{"formula": "CdCl2", "sg": "R-3m", "case": "under biaxial strain of +3% in the (0001) plane", "xc": "GLLB-SC", "remark": "doubtful", "reciprocal of the direction-averaged inverse hole effective mass [mₑ]": 1.585}
{"formula": "In3GaSe3S", "sg": "P3m1", "xc": "PBE+D3(BJ)", "reciprocal of the direction-averaged inverse hole effective mass [mₑ]": 0.146}
{"formula": "ordered ZnSi0.5Ge0.5As2", "sg": "Pc", "xc": "DFT-LDA", "reciprocal of the direction-averaged inverse hole effective mass [mₑ]": 0.137}
{"formula": "ordered ScTeCl0.5I0.5", "sg": "P3m1", "xc": "PBE+D3(BJ)", "reciprocal of the direction-averaged inverse hole effective mass [mₑ]": 0.606, "isotropic shear modulus μ (Hill approximation) [GPa]": 15.46, "E_VRH [GPa]": 38.36, "C11 [GPa]": 65.75, "C12 [GPa]": 16.99}
{"formula": "ordered MoS0.25Se1.75", "sg": "P3m1", "case": "under biaxial strain of -0.5% in the (0001) plane", "xc": "DFT-LDA", "reciprocal of the direction-averaged inverse hole effective mass [mₑ]": 1.064}
{"formula": "Ba2O6PbZr", "sg": "P4/mmm", "xc": "AM05", "remark": "doubtful", "reciprocal of the direction-averaged inverse hole effective mass [mₑ]": 1.415}
{"formula": "Ga3PAsSb", "sg": "Imm2", "case": "+2.4% uniaxial strain along [001]", "xc": "PBE+D3", "reciprocal of the direction-averaged inverse hole effective mass [mₑ]": 0.075}
{"formula": "MgZn2S3", "sg": "P3m1", "xc": "rSCAN", "reciprocal of the direction-averaged inverse hole effective mass [mₑ]": 0.488}